Calculated properties

tetragonal ZnIr₂V (P4/mmm), biaxial ε_∥ = +2%, (001) plane by DFT-r2SCAN → electronic density of states near the Fermi level (within about 0.2 eV) 0.768 states/eV per atom, Fermi-surface average of v_F 4.538 10⁵ m/s, avg. in-plane stress (+ = tension) 5.678 GPa
Ga3NPSb (P3m1) by TPSS (remark: doubtful: it includes the strain energy of another functional's geometry) → E_f 0.0 eV/atom